First-principles data

Hf4Ti2SiGe3 (Amm2), -2.4% uniaxial strain along [100]; HSE; calculated band-gap energy: 0.00 eV
Na2YBiO4 (P2/m); GGA-PBEsol; cell parameter a: 5.907 Å; b-axis length: 3.435 Å; c-axis lattice parameter: 5.993 Å; theoretical density: 5.912 g/cm^3; mean distance to the closest neighbouring atom: 2.358 Å; ∠(a, c) of the conventional cell: 109.6 deg
tetragonal Cu$_{2}$BeGeS$_{4}$ (I$\bar{4}$); PET-OMAD-S+D3(BJ) (machine-learned potential); modulus of rigidity (Hill average): 40.83 GPa; Hill-averaged Young's modulus: 107.1 GPa; elastic stiffness c11: 130.5 GPa; elastic stiffness c12: 80.92 GPa; elastic stiffness c13: 77.00 GPa; elastic stiffness c33: 124.1 GPa
cubic HfCa$_{6}$S$_{8}$ (Fm$\bar{3}$m), uniaxial [111] strain of -1.5%; MACE-MPA-0 (machine-learned potential); average volume per atom: 24.3 Å^3/atom
orthorhombic CeBaGe$_{2}$ (Cmcm); PET-OMat-S (machine-learned potential) (remark: without LO-TO splitting); maximum zone-center phonon frequency (no LO-TO splitting): 181 cm⁻¹
tetragonal Sn$_{3}$ZnPt$_{4}$Ce$_{2}$ (P$\bar{4}$m2); PET-OMat-S (machine-learned potential); ΔE$_{f}$: -0.77 eV/atom
tetragonal Ag$_{4}$Si$_{3}$ (I4mm); MACE-MPA-0 (machine-learned potential) (remark: without LO-TO splitting); maximum zone-center phonon frequency (no LO-TO splitting): 197 cm⁻¹
tetragonal Zn$_{3}$Ta$_{5}$ (I4/mcm); PET-MAD-S 1.6 (machine-learned potential); average volume per atom: 16.3 Å^3/atom
Cd3SbCl3 (Pm); r²SCAN; average distance from the Sb site to its 4 nearest neighbors: 2.710 Å
orthorhombic Zn$_{2}$HgMgTe$_{4}$ (Amm2); r²SCAN; ΔE$_{f}$: -0.58 eV/atom
triclinic C$_{22}$H$_{18}$O$_{2}$ (P$\bar{1}$), pressurized to 2 GPa; PBEsol+D3(BJ) (remark: doubtful); conduction-band effective mass: 5.00 mₑ
Sr2CoGa2O6 (C2/m); r²SCAN; conduction-band effective mass: 0.39 mₑ
tetragonal CHN (I4mm), at 2 GPa; r2SCAN+D4; average volume per atom: 10.8 Å^3/atom
C8H6N2O2S4 (P-1); rVV10; direction-averaged hole mass m$_{h}$ (harmonic mean): 0.744 mₑ
tetragonal Mn$_{2}$BaGe$_{2}$ (I4/mmm), (110)-layered antiferromagnetic order; vdW-DF2; magnetic moment per atom: 0.02 μB/atom
KRbCd2Ru2Cl12 (C2); r²SCAN; average distance from the Ru site to its 6 nearest neighbors: 2.368 Å
D019 Co$_{3}$W; GGA-PBEsol; D(E) averaged from about 0.2 eV below to about 0.2 eV above E$_{F}$: 0.757 states/eV per atom; spin polarisation near the Fermi level: -1.82 %; maximum local spin moment: 0.308 μB
rhombohedral Ag$_{2}$YNaCl$_{6}$ (R3), pressurized to 6 GPa; evGW0@PBEsol; calculated min. direct gap: 5.168 eV
orthorhombic Sc$_{3}$HfBe$_{8}$ (Fmmm); HISS; D(E) averaged from about 0.4 eV below to about 0.4 eV above E$_{F}$: 0.409 states/eV per atom
hexagonal AlPdSr (P$\bar{6}$2m); r²SCAN; bulk modulus B: 62 GPa
La3NbO7 (Cmcm), +3.6% shear strain between [001] and [100]; HSE; calculated band-gap energy: 4.46 eV; vs measured: unstrained La3NbO7 (phase not stated): band gap 3.9 eV (powder)
rhombohedral TaHf$_{3}$C$_{2}$N$_{2}$ (R$\bar{3}$m); PET-OMat-S (machine-learned potential); bulk modulus B: 262 GPa
In2Al3As3P2 (Imm2); GGA-PBEsol; average volume per atom: 23.8 Å^3/atom
monoclinic Ga$_{4}$InP$_{2}$N$_{2}$Sb (Cm), pressurized to 7.5 GPa; BLYP; average volume per atom: 18.8 Å^3/atom